Al2Hg3ZnBa2Ge2 (C2) / BLYP (remark: doubtful: it includes the strain energy of another functional's geometry) / BaZn2AlGe–BaHg2AlGe mixing energy (Imm2 endmembers as reference) -17.17 meV per atom
AlHgZnBaGe (C2) / PET-OMat-S (machine-learned potential) / BaZn2AlGe–BaHg2AlGe mixing energy (Imm2 endmembers as reference) -24.40 meV per atom